DFT results

1. bare Ni(111), reaction N2H4 → NHNH2* + H* (dissociative adsorption), 0.83 nm² cell: r2SCAN+rVV10 transition-state interatomic distance of the H–N bond broken in the reaction 1.43 Å, lower bound on ν_imag at the transition state 1166 1/cm